Computed values

| compound | space group | method | ΔEf [eV atom⁻¹] |
|---|---|---|---|
| rhombohedral Mg₄CdS₅ | R3m, rhombohedral | r2SCAN+rVV10 | -1.47 |